DFT results

At the harmonic transition-state theory on RPBE//rev-vdW-DF2 level, the reaction Ru(CH2CHCH2)2(cod)* → Ru(CH2CHCH2)2* + cod* on Ru(0001) (cod: 1,5-cyclooctadiene) (remark: it probably has a faster way to split; only an estimate, as no saddle converged) shows a log10 of the backward rate constant in s⁻¹ (300 °C, per site at unit coverages) of -11.5 and a log10 of the reaction probability per collision from the gas (300 °C) of -21.1.
According to harmonic transition-state theory on rev-vdW-DF2, MoO(CH3)Cl3* + H* -> MoOCl3* + CH4* on Mo (110) (remark: this method missed its lab check on barriers; only an estimate, as no saddle converged; a reactant or product has no intact minimum) has a log10 of the backward rate constant in s⁻¹ (300 °C, per site at unit coverages) of 1.5.